{"formula": "AlIn3AsSb3", "sg": "Amm2, #38", "xc": "PBEsol", "shear modulus (VRH average) [GPa]": 23.46, "VRH Young's modulus [GPa]": 60.55, "Hill-averaged Poisson ratio": 0.290, "empirical-model Hv [GPa]": 3.543, "longitudinal wave velocity of the polycrystalline aggregate [km/s]": 3.855, "polycrystalline transverse sound velocity [km/s]": 2.096}
{"formula": "defect chalcopyrite In2ZnTe4", "xc": "PBEsol", "shear modulus (VRH average) [GPa]": 16.57, "VRH Young's modulus [GPa]": 41.81, "stiffness matrix element C11 [GPa]": 43.40, "stiffness matrix element C12 [GPa]": 24.11, "stiffness matrix element C13 [GPa]": 21.45, "stiffness matrix element C33 [GPa]": 42.77}